First-principles data

r2SCAN+rVV10 run on tetragonal LaVNiP2(1 0 0) slab (space group I-4m2, #119), 3.8 Å slab (remark: doubtful: it includes the strain energy of another functional's geometry) finished: γ_surf = 1.4 J m⁻²
r2SCAN+rVV10 run on monoclinic CuNiO2(1 0 0) slab (space group C2/m, #12), 12.1 Å slab (remark: doubtful) finished: γ_surf = 1.0 J m⁻²